the gas-phase reaction MoO2Br2 + Si(NH2)4 → MoO2(NHSi(NH2)3)Br + HBr, second reactant: a molecular model of an amino group; surface modeled: silicon nitride by ωB97M-V//ωB97X-D3(BJ) (remark: not checked against measurements; the saddle lies below the separated products; another of the model's groups binds in the highest saddle, which may lie too low) -> activation enthalpy at 298 K (from separated reactants, singlet path) -7.1 kJ/mol
gas-phase reaction Hf(MeCp)2(CH3)2 + B(OH)(OSiH3)2 → Hf(OB(OSiH3)2)(MeCp)(CH3)2 + MeCpH, second reactant: a molecular model of boron's hydroxyl; surface modeled: silica; MeCpH: 1-methylcyclopentadiene by PBE0-D3(BJ)//ωB97X-D3(BJ) (remark: not checked against measurements; part of the path wasn't followed, so the barrier may be higher) -> activation enthalpy at 298 K (from separated reactants, singlet path) 72.0 kJ/mol